Formula  Symmetry  Method  Result
Y3Fe4Si4  I-43m  r2SCAN  mean atomic volume 17.1 Å^3/atom
Na2O4Pu  Pbam  r2SCAN  on-site magnetic moment m_Pu 1.87 Bohr magnetons
I3Pu  R-3  r2SCAN+rVV10  net magnetic moment μ 0.00 μ_B/atom
Y4SnTe4  C2/m  r2SCAN+rVV10  shear modulus G 28.4 GPa; E-modulus 69.4 GPa; Poisson ratio 0.22; density 5.59 g/cm3; bulk modulus 41.5 GPa; universal anisotropy 0.72